First-principles data

Task: estimate the DFT-HSE06 result for Na2Si7As6 (C2/m).
Answer: calculated Eg (direct) 1.34 eV

Q: What does r²SCAN+U give for FeCrTeO6 (P42nm)?
A: The E_f is -1.7 eV/atom.